At the r²SCAN+rVV10 level, wurtzite Ga0.75Sc0.25N with In on 8.33% of the cation sites (stress-free, one quasi-random Ga32Sc12In4N48 cell) (remark: this method missed its lab check) shows a high-frequency dielectric constant perpendicular to the c axis of 5.78 and an optical dielectric constant along the c-axis of 5.96.
According to HSE06 hybrid DFT, In substituting for Se in free-standing monolayer InSe (remark: the defect holds the carrier little better than the perfect sheet does; the same atoms are lower as another defect; such values missed their lab check) has a charge-state transition level (2+/+) referenced to the VBM of -0.11 eV, a charge-state transition level (2+/+) under the CBM of 2.38 eV and a position of the +2/+1 defect transition level relative to E_vac of -6.54 eV.
According to HSE06 on r²SCAN geometries, an O atom (bonded to 4 In at 2.11 to 2.22 Å) in amorphous indium-gallium oxide (1:1 In:Ga) (undefected host, quenched structure no. 3) (remark: such values missed their lab check; a learned potential made the glass) has a C_Q(¹⁷O) of 2.55 MHz.
According to DFT (PBEsol), Hf0.5Zr0.5O2:Pb (Pca2₁, 6.25% cation-site substitution, 3.12% of O sites vacant for charge balance) (no applied stress, random alloy modelled by one Hf15Zr15Pb2O62 SQS, single-domain, axis convention: 1 the longest axis, 3 parallel to P on the fluorite-referenced branch) (remark: not checked against measurements) has a 33 component of the piezoelectric stress tensor e of -1.29 C m⁻², a 31 component of the piezoelectric stress tensor e of -1.54 C m⁻², a 32 component of the piezoelectric stress tensor e of -1.71 C m⁻², a 15 component of the piezoelectric stress tensor e of -0.22 C m⁻² and a 24 component of the piezoelectric stress tensor e of 0.65 C m⁻².
According to r2SCAN meta-GGA, a Ga atom (bonded to 4 O; 2.81 Å from the defect) at interstitial H (charge +1; as a hydroxyl; nearest metals Ga at 2.4 Å, In at 2.7 Å, Ga at 2.8 Å, Zn at 2.9 Å and Ga at 2.9 Å) in low-density non-crystalline InGaZnO4 (mass density 5.53 g/cm³) (remark: such values missed their lab check; a learned potential made the glass) has a ⁷¹Ga C_Q of -11.8 MHz and an asymmetry parameter η of the electric field gradient tensor of 0.69.
At the HISS level, the point defect Pt_Si in low quartz (silicon dioxide) (M_tot = 1 μ_B at q = -1, M_tot = 0 μ_B at q = -2, metastable state at q = -2) (remark: such values missed their lab check) shows a photon energy of vertical emission on electron capture at charge -1, if radiative of 1.67 eV, an E_opt (vertical), electron photoionization to the conduction band from charge -2 of 3.90 eV, a vertical emission energy for radiative hole capture at charge state -2 of 5.07 eV and a vertical photoionization energy for hole emission from charge state -1 of 7.31 eV.
According to transition-state theory on ωB97M-V//r²SCAN+rVV10, Hf(NO3)4 adsorbed on hydroxylated monoclinic ZrO2(-111), with 4.5 bridging OH per nm² (1.33 nm² cell, gas at 10 Pa) (remark: not checked against measurements; includes a rearrangement of the surface; the adsorbed molecule has a nearly broken bond) has a log₁₀ of the equilibrium fractional surface coverage of the undissociated molecule at 250 °C, reactions excluded of 0.0.
At the rev-vdW-DF2 level, W(110) with adsorbed CCHCHCHO shows a shortest C–W bond length between adsorbate and surface of 2.04 Å, a shortest O–W bond length between adsorbate and surface of 2.11 Å, a maximum C-C bond length within the adsorbate of 1.45 Å, a longest carbon-hydrogen bond length in the adsorbate of 1.10 Å and a C–O bond length in the adsorbate of 1.43 Å.
At the r²SCAN+rVV10 level, polar orthorhombic ZrO2 doped with 3.12% Ca (cation-site basis) with both compensating (1.56%) and uncompensated (1.56%) vacancies on the O sites (unstressed, one Zr31CaO62 SQS, uniform polarization inversion, polar → tetragonal → reversed polar) shows a mean anion travel with respect to the cation sublattice of 0.539 Å and an average dynamical charge per anion along the switching path of -1.97 e.
According to harmonic transition-state theory on r²SCAN+rVV10//rev-vdW-DF2, the surface reaction CCCHCO_ads → CCHCC_ads + O_ads on single-crystal Cu(111) (remark: the same calculation in rev-vdW-DF2 missed its lab check on barriers) has a lg(k_fwd/s⁻¹) at 200 °C of -8.0, a lg(k_fwd/s⁻¹) at 300 °C of -4.4, a lg(k_fwd/s⁻¹) at 400 °C of -1.9 and a log10 k_b (s⁻¹ per site, unit coverages) at 300 °C of 3.7.
According to ωB97M-V//ωB97X-D3(BJ), gaseous C7F8 (name: octafluorotoluene) has a cation relaxation energy (E_relaxed − E_neutral geometry) of -0.35 eV.
According to HSE06 on r²SCAN geometries, an In atom (bonded to 5 O; 3.17 Å from the defect) at interstitial H (charge +1; as a hydroxyl; nearest metals Zn at 2.3 Å, Zn at 2.4 Å, Zn at 2.8 Å, In at 2.9 Å and Zn at 2.9 Å) in amorphous In-Ga-Zn oxide (In:Ga:Zn = 4:2:3) (remark: such values missed their lab check, which had only other elements; a learned potential made the glass) has a ¹¹⁵In NQCC (C_Q) of 246 MHz.
At the LC-ωPBE-D3(BJ)/SMD//B3LYP-D4 with no outer waters level, the aqueous conversion of [Cu(H2O)6]²⁺ (octahedral, doublet) to [Cu(H2O)4]²⁺ (square planar, doublet) (balanced by liquid water) (remark: not checked against measurements) shows a ΔG° at 25 °C of 23.6 kJ mol⁻¹.
At the optB88-vdW//rev-vdW-DF2 level, SiH4 on Cl/Mo(110) at an Cl precoverage of 8.9 atoms/nm² (1.12 nm² of surface per periodic cell) (remark: a rough estimate, and no saddle) shows a penetration barrier through the adlayer, relative to the gas-phase molecule of 0.89 eV.
At the CCSD(T)//PBE0-D3(BJ) level, the gas-phase reaction RuO → Ru + O (remark: not checked against measurements; spin-orbit coupling is treated only roughly; a large T1 diagnostic) shows a bond strength as the dissociation enthalpy at T = 298 K of 461.5 kJ mol⁻¹.
At the r²SCAN+rVV10 with PBEsol's Born charges and ε∞ level, a cell of 16 MgO formula units in the NaCl structure with 1 Ba substituting for Mg (stress-free, space group Im-3m, pseudocubic axes a ≤ b ≤ c, single domain at 0 K and fixed strain) (remark: this method missed its lab check; r2SCAN+rVV10 misses the rise in permittivity seen in real (Be,Mg)O films) shows an orientationally averaged static dielectric constant of 21.2, a static κ along the a axis of 21.2, a static permittivity in the b direction of 21.2 and a total (ionic + electronic) dielectric constant in the c direction of 21.2.
At the DFT (PBEsol) level, polar orthorhombic (Pca21) Hf0.5Zr0.5O2 ((011) film at -3% biaxial strain, one quasi-random Hf16Zr16O64 cell, single domain, axis 1 the long one and 3 along the polarization as counted from fluorite) (remark: not checked against measurements) shows an elastic stiffness constant C11 of 451 GPa, an elastic stiffness constant C22 of 434 GPa, an elastic stiffness constant C33 of 397 GPa, an elastic stiffness constant C23 of 150 GPa, an elastic stiffness constant C13 of 152 GPa and an elastic stiffness constant C12 of 193 GPa.
According to HSE06 hybrid DFT, oxygen vacancy near the a-Al2O3/a-InGaZnO4 interface (4.2 Å from interface 2 in a-Al2O3, coordinated by 3 Al) (remark: one site in one model; not converged with the cell's size; a lower structure may be missing; this method missed its lab check) has an effective correlation energy U_eff at charge state +1 of -1.55 eV.
At the r²SCAN+rVV10 level, cation-deficient wurtzite AlN with 2.08% of cation sites vacant to compensate Hf on 6.25% of cation sites ((0001) film, +2% epitaxial strain, one Al44Hf3N48 SQS supercell) shows a V/N_cation of 21.84 Å^3, a c/a of 1.538, a mean internal coordinate u of 0.3919 and a mean in-plane stress (tensile positive) of 8.0 GPa.
At the DD-r²SCAN level, the point defect N_i in beta-silicon nitride (M_tot = 1 μ_B at q = -2, M_tot = 0 μ_B at q = -3, metastable state at q = -3) (remark: one charge is never the lowest (negative U)) shows a charge-state transition level (2-/3-) referenced to the VBM of 4.68 eV and a charge-state transition level (2-/3-) under the CBM of 2.27 eV.
According to ωB97M-V/SMD//B3LYP-D4, the fourth transition state in the aqueous cleavage of the Si-N bond of Si(OSiH3)(NH2)2-NHSiH3 (a cluster model of silicon oxynitride) by HF (3 further explicit waters, etchant at 1 mol/L, associative path; at this point: H transfer) has a Wiberg bond index (WBI) for the Si-N bond to the departing group of 0.41, an intrinsic atomic orbital partial charge on the central silicon atom of 1.80 e and an intrinsic atomic orbital (IAO) charge of the departing nitrogen of -0.92 e.
At the DFT (PBEsol) level, HfO2:Sr (Pca2₁, 3.12% cation-site substitution, 1.56% of O sites vacant for charge balance) (zero pressure, single Hf31SrO63 SQS realization, lowest switching path found with all atoms free to move independently, 32 f.u.) (remark: not checked against measurements) shows a ferroelectric switching barrier of 55.0 meV per formula unit.
According to harmonic transition-state theory on optB88-vdW//rev-vdW-DF2, the reaction Cu(P(CH3)3)(Cp)* → Cu(cyclo[CCHCHCHCH])(P(CH3)3)* + H* on Al-terminated θ-CuAl2(001) (remark: the same calculation in rev-vdW-DF2 missed its lab check on barriers) has a lg(k_fwd/s⁻¹) at 200 °C of 3.2, a lg(k_fwd/s⁻¹) at 300 °C of 4.9, a lg(k_fwd/s⁻¹) at 400 °C of 6.2, a log10 k_b (s⁻¹ per site, unit coverages) at 300 °C of 2.8 and a log10 of the probability of reaction per surface impingement from the gas at 300 °C of 0.0.
According to r2SCAN meta-GGA, an In atom (with a share of the trapped electrons; neighbours O at 2.05, 2.20, 2.30 and 2.50 Å; nearest metal In at 2.90 Å; 3.86 Å from the defect) at interstitial H (charge -1; as a hydroxyl; nearest metals In at 2.7 Å, In at 2.9 Å, In at 2.9 Å, In at 3.0 Å and In at 3.2 Å) in a-In2O3 (remark: such values missed their lab check, which had only other elements; a learned potential made the glass; the structure isn't a minimum in HSE06; it may ionize in a larger cell; metals trap two of the electrons, and in HSE06 such forms are almost never as stable as charge +1; includes a lasting rearrangement of the glass) has a ¹¹⁵In NQCC (C_Q) of -340 MHz and an asymmetry parameter η of the electric field gradient tensor of 0.33.